amorphous InGaZnO4 of low density (5.53 g/cm³), O atom (of a hydroxyl; neighbours Zn at 1.94 Å (which has 4 O), Zn at 2.12 Å (4 O), In at 2.32 Å (5 O); H at 0.995 Å; 0.99 Å from the defect) at interstitial H (charge -1; as a hydroxyl; nearest metals Zn at 2.3 Å, Zn at 2.4 Å, Ga at 3.0 Å, In at 3.0 Å and Zn at 3.0 Å) by LAK ΔSCF on r2SCAN geometries (remark: a learned potential made the glass; metals trap two of the electrons, and in HSE06 such forms are almost never as stable as charge +1; includes a lasting rearrangement of the glass; without the cell's charged background, about 0.2 eV higher per unit of positive charge) -> O 1s chemical shift in binding energy, referenced to the average of all O sites in the defect-free film 0.65 eV
bare Cu(111), tetraisopropoxohafnium adsorbed on a full inhibitor layer of butanethiol (bound by BuSH → C4H9S* + ½ H2; 6.1 per nm²), less one molecule per cell,, 1.48 nm² cell by rev-vdW-DF2//r2SCAN+rVV10 (remark: not checked against measurements) -> molecular E_ads, negative for exothermic adsorption -0.76 eV
amorphous HfO2 with 6.7 OH per nm², reaction C3H9Si* + H2 → C3H10Si + H* at a full inhibitor layer of (dimethylamino)trimethylsilane (bound by SiMe3(NMe2) + H* → SiC3H9* + C2H7N; 2.5 per nm²), 1.19 nm² cell by r2SCAN+rVV10 (remark: this method missed its lab check on layers' densities and losses; one patch of a glass that a learned potential made) -> activation barrier from the adsorbed state 2.38 eV, energy of the transition state with respect to the separated reactants 2.25 eV, ΔE, separated reactants → adsorbed products 0.80 eV, E(separated products) − E(separated reactants) 1.31 eV, product desorption energy 0.51 eV
Ta₂N (ditantalum nitride) (P-31m), fluorine hopping between interstitial positions, highest saddle point for diffusion in the (001) plane, F coordinated by 4 Ta and 2 N by DFT-r2SCAN -> QTAIM atomic charge q(F) -0.88 e, V_Bader(F) 8.3 Å³
bare Mo(110), reaction [C4H10O3P]* + Ru(tmm)(CO)3 → [C4H10O3P]Ru(tmm)(CO)2* + CO (Ru(tmm)(CO)3 = tricarbonyl(trimethylenemethane)ruthenium) at a full inhibitor layer of butylphosphonic acid (bound by BuPO3H2 → PC4H10O3* + ½ H2; 5.9 per nm²), less one molecule per cell,, 1.54 nm² cell by rev-vdW-DF2//r2SCAN+rVV10 (remark: not checked against measurements; from a constrained structure, not a true saddle; the reference layer relaxed to a lower form) -> energy of the transition state with respect to the separated reactants 5.10 eV, activation barrier from the adsorbed state 5.44 eV
a Si dangling bond (backed by three Si) near the interface of HfO2 on Si(001), 0.6 Å into the Si from interface 1, the upper (001) face of Si against HfO2, total charge 0, reaction: among the atoms of Si• + HF, a step that breaks Si-Si, Hf-F and O-H and forms Si-F, Si-H and O-Hf by r2SCAN+rVV10 (remark: one path at one site in one model; an end point may not be fully relaxed; not checked against measurements) -> E_IS − E(DB⁰) − E(HF, gas) -1.13 eV, ΔE(∞), reactants and products each at infinite separation 0.46 eV
ZrO₂ with the monoclinic P21/c structure, Zn acceptors on 6.25% of the cation sublattice, O-site vacancies (3.12%) providing charge compensation, fully relaxed Zr₃₀Zn₂O₆₂ supercell, one special quasi-random structure by DFT (LDA) (remark: not checked against measurements) -> energy referenced to the polar Pca21 structure -39.4 meV per formula unit
reaction AlH(CH3)2* → Al(CH3)2* + H* on Al-terminated θ-CuAl2(001) precovered with 6.8 CH3 per nm², simulation cell of 1.46 nm² in the surface plane by RPBE//rev-vdW-DF2 (remark: the surface itself rearranges; the layer rearranges into a higher form than its reference, and a lower one may exist; the barrier may be too high, as the path starts above the reactants' lowest state) -> E_a of the reverse step, with the products adsorbed apart as the reference 0.45 eV
polar orthorhombic (Pca21) Hf0.5Zr0.5O2 with Sb on 18.8% of the cation sites and compensating vacancies on 4.69% of the O sites, stress-free, one quasi-random Hf13Zr13Sb6O61 cell, single domain, axis 1 the long one and 3 along the polarization as counted from fluorite by DFT (LDA) (remark: not checked against measurements) -> d33,f (clamped film, along c) -3.52 pm/V
helium–tin neutral-atom pair in isolation, lowest electronic state obtained, classical binary collision, repulsive part of the potential only, energy in the centre-of-mass frame by scalar-relativistic CCSD(T) (remark: not checked against measurements) -> MTCS at 100 eV 1.79 Å², MTCS at 300 eV 0.875 Å², MTCS at 1000 eV 0.357 Å², MTCS at 3000 eV 0.132 Å²
bilayer H-MoTe₂ with 3R-type AbA BcB stacking, P_⊥ = 0.5 GPa, sites bottom → top, anions uppercase by optB86b-vdW (remark: not checked against measurements) -> energy of the valence band top measured from the vacuum level above -4.998 eV, conduction-band minimum (CBM) measured from the upper-surface vacuum level -4.029 eV
Al–Si co-doped polar o-phase ZrO₂ (Pca2_1) with Al on 12.5% and Si on 6.25% of cation sites, compensated by vacancies on 3.12% of O sites, cell and ions relaxed to zero stress, single Zr₂₆Al₄Si₂O₆₂ SQS cell, single-domain state, 1 along the long axis, 3 along P measured from the fluorite phase by DFT-r2SCAN (remark: not checked against measurements; the polar phase is strongly distorted) -> stiffness tensor element c11 209 GPa, stiffness tensor element c22 317 GPa, stiffness tensor element c33 312 GPa, stiffness tensor element c23 118 GPa, stiffness tensor element c13 67 GPa, stiffness tensor element c12 95 GPa
gaseous V(O)Me2, name: dimethyloxovanadium by ωB97X-D3(BJ) -> Hirshfeld charge of the vanadium atom 0.60 e, Hirshfeld charge of the oxygen atom -0.33 e, net Hirshfeld charge of each methyl (CH3) ligand -0.14 e, Hirshfeld atomic spin population of vanadium 1.06, Hirshfeld atomic spin population of oxygen -0.06, Hirshfeld spin density on each methyl ligand 0
entrance-channel complex of the gas-phase AlH(CH₃)₂ + N₂H₄ → AlH(NH₂NH)(CH₃) + CH₄ protolysis, total electron spin 0 by ωB97X-D3(BJ) -> r(Al–C) of the scissile bond 1.98 Å, Mayer bond order (MBO) of the Al–C bond cleaved during the reaction 1.03, r(H–N) of the scissile bond 1.02 Å, Mayer bond order (MBO) of the H–N bond cleaved during the reaction 0.95, Al–N distance (bond formed in the reaction) 2.08 Å, Mayer bond order of the Al–N bond formed in the reaction 0.49
tetragonal ZrO₂ in P42/nmc with Ce on 12.5% of cation sites, dopants filling adjacent cation planes in sequence, normal to c of the polar phase, Zr₂₈Ce₄O₆₄ periodic cell, no epitaxial constraint, relaxed lattice by r2SCAN+rVV10 -> mean Z* of Ce 5.42 e, mean Z* of Zr 5.51 e, mean Z* of O -2.75 e
reaction [NbF₄(OH)(H₂O)] + HF ⇌ [NbF₅(H₂O)₂] in aqueous solution by PBE0-D3(BJ)/SMD//B3LYP-D4 with 12 explicit outer waters (remark: not checked against measurements, and ωB97M-V/SMD's mean absolute error on binding constants is 1.8 log units; a species often fell apart among outer waters) -> logarithmic equilibrium constant log K at 25 °C -2.6
CCO adsorbed on Rh(211) precovered with 16.9 O per nm², 1.07 nm² cell by rev-vdW-DF2 (remark: the surface itself rearranges; the layer rearranges into a lower form than its reference; may include a further rebuilding of the surface; the layer is metastable) -> d(C_ads–Rh_surf), shortest 2.00 Å, d_C–C of the adsorbed species 1.35 Å, C–O bond length in the adsorbate 1.16 Å
Lu-doped polar orthorhombic Hf₀.₅Zr₀.₅O₂ (Pca2₁) with Lu on 12.5% of cation sites and charge-compensating vacancies on 3.12% of O sites, zero external stress, one special quasi-random Hf₁₄Zr₁₄Lu₄O₆₂ cell, domain-wall-free switching with interchange of the spacer and polar layers by r2SCAN+rVV10 (remark: this method missed its lab check; real films switch at far lower fields) -> forward intrinsic coercive field (maximum-slope estimate from the switching path) 6.5 MV/cm, theoretical intrinsic coercivity from the steepest slope of the polarization-reversal path, backward 2.7 MV/cm
RhSi (rhodium silicide) (Pnma), (102) facet, outer planes as cut: Rh/Si/RhSi/Si at depths of 0.0/0.1/0.5/0.8 Å, axes: 5.6 × 3.1 × 6.4 Å by rev-vdW-DF2 (remark: not checked against measurements) -> surface energy σ 2.54 J m⁻²
hydrogen-passivated silicon (001) surface with 2×1 periodicity, reaction C (second layer) + Si (top layer) → C (top layer) + Si (second layer) (direct exchange between the top two layers; the two bonded atoms swap places directly, with no adatom or vacancy to help), 2.36 nm² slab cell by HSE06-D3(BJ)//r2SCAN+rVV10 (remark: not checked against measurements; a spin crossing wasn't calculated; a structure isn't fully relaxed; its electronic state is in doubt) -> forward activation energy 2.94 eV, barrier for the reverse reaction 3.44 eV
wurtzite AlN alloyed with Be and Ge at 16.7% and 16.7% of the cation sites, respectively, fully relaxed Al₃₂Be₈Ge₈N₄₈ supercell, one special quasi-random structure by DFT-r2SCAN -> open-circuit longitudinal sound velocity along the c axis 10.32 km s⁻¹
the gas-phase reaction ZnCpCl → ZnCp + Cl by a collision-limit estimate on r2SCAN-D4//PBE0-D3(BJ) (remark: not checked against measurements) -> log10 of the upper limit to the high-pressure-limit rate constant (s⁻¹) at 200 °C -29.6, log10 of the upper limit to the high-pressure-limit rate constant (s⁻¹) at 300 °C -21.5, log10 of the upper limit to the high-pressure-limit rate constant (s⁻¹) at 400 °C -15.8
reaction Ni(CH2CHCH2)Cp(g) + 2/3 Si3H8(g) → NiSi2(s) + 4 C2H2(g) + 11/3 H2(g) by ωB97M(2) with measured sublimation enthalpies and rev-vdW-DF2's formation energy of the solid (remark: the same calculation in ωB97M-V missed its lab check) -> ΔH_rxn(298 K) 6.93 eV
gas-phase reaction AlH2(NEt2) → AlH2(NHEt) + C2H4 by ωB97M-V//PBE0-D3(BJ) (remark: not checked against measurements) -> reaction enthalpy at 298 K 70.6 kJ/mol, Gibbs free energy of reaction at 298 K and 1 bar 20 kJ/mol, Gibbs free energy of reaction at 500 K and 1 bar -16 kJ/mol, Gibbs free energy of reaction at 700 K and 1 bar -51 kJ/mol
clean W(110) surface, C atom (in C2H6N; bonded to 3 H and N; one of 2 alike) of the adsorbed product of the step SiMe3* → SiMe2* + Me* (earlier: SiMe3(NMe2) dissociates at its bond to NMe2), 0.88 nm⁻² coverage by r2SCAN ΔSCF on r2SCAN+rVV10 geometries (remark: not checked against measurements; the product may have lower forms) -> C 1s core-electron binding energy shift (ΔCEBE) from C with 3 H and one N as bonded neighbours in an isolated DMATMS molecule, adsorbate-free work function added -0.89 eV, initial-state C 1s binding-energy shift vs. C bound to 3 H and N in gas-phase (dimethylamino)trimethylsilane, after adding the adsorbate-free substrate's work function 1.82 eV, ΔBE_final(C 1s) (screening term, vs C bonded to 3 H and N in gas-phase Me3SiNMe2, adsorbate-free surface WF added) -2.71 eV
amorphous In-Zn mixed oxide with a molar In-to-Zn ratio of 1:1, O atom (bonded to 1 In and 3 Zn at 1.95 to 2.20 Å), melt-quench model no. 2, without defects by LAK on r2SCAN geometries (remark: such values missed their lab check; a learned potential made the glass; the sign means little, as η is near 1) -> ¹⁷O quadrupole coupling C_Q (eQV_zz/h) -1.34 MHz
amorphous SiO₂ with 4.1 OH per 100 Å² of surface, reaction O-H* + SiH2I2 → O-SiH2I* + HI, supercell area 1.45 nm², p_gas = 10 Pa by transition-state theory on ωB97M-V//r2SCAN+rVV10 (remark: r2SCAN+rVV10 missed its lab check on sticking probabilities; one patch of a glass that a learned potential made; the slab has a lower form) -> log10 of the net rate per site in s⁻¹ at 150 °C, for this reaction in the absence of competing ones -4.4, log10 of the net rate per site in s⁻¹ at 250 °C, for this reaction in the absence of competing ones -3.8, log10 of the net rate per site in s⁻¹ at 350 °C, for this reaction in the absence of competing ones -3.4, log10 of the net rate per site in s⁻¹ at 450 °C, for this reaction in the absence of competing ones -3.1
a free-standing (100) film of 6 cation layers cut from brookite (Pbca) TiO2, indexed on a 9.2 × 5.4 × 5.1 Å cell, with 1 HCl taken up on each face per 28 Å² cell by r2SCAN on r2SCAN+rVV10 geometries (remark: not checked against measurements; sensitive to the arrangement of H) -> vacuum-level difference ΔE_vac between the two sides (absolute value) 0.01 eV
reaction chain-C6* → 2 CCC* on Ni/Si-terminated NiSi(111), chain-C6: a chain of bare carbon atoms by optB88-vdW//rev-vdW-DF2 (remark: the same calculation in rev-vdW-DF2 missed its lab check; the surface itself rearranges; the barrier may be too low, as DFT didn't follow the whole path) -> activation barrier relative to the adsorbed reactant 1.51 eV
gas-phase protolysis Ni(CH2CHCH2)Cp + CH3OH → Ni(CH3O)Cp + CH3CHCH2 by PBE0-D3(BJ)//ωB97X-D3(BJ) (remark: the same calculation in ωB97M-V missed its lab check on activation energies; spin-contaminated) -> H(TS) − H(separated reactants) at 298 K on the singlet (S = 0) surface 56.5 kJ/mol
(110) face of alpha-PdCl₂, reaction Pd* + Cl* + Hacac(g) → Pd(acac)* + HCl(g) at a top Pd atom (originally bonded to 4 Cl), lateral cell area of 1.55 nm² by RPBE//r2SCAN+rVV10 (remark: not checked against measurements; a state may be metastable) -> energy of reaction for ligand uptake 1.32 eV
Si(001) with an overlayer of SiO₂ (model 3), Si atom (bonded to 4 Si at 2.35 to 2.36 Å; 8.8 Å into the Si from the interface) in a stack by r2SCAN ΔSCF on HSE06 geometries (remark: atoms' shifts narrowly missed their lab check; one small model of the interface; the frozen core made Si's shifts 12% too large in test molecules) -> E_B − ⟨E_B⟩ for Si 2p (average taken inside the Si layer) -0.01 eV